Simulation summary

Sn3GeSSe7 in P3m1, arsenic at the selenium position (site 6 of 7), 1 in 21
functional: r2SCAN+rVV10
remark: doubtful: it includes the strain energy of another functional's geometry
substitution energy: 1.82 eV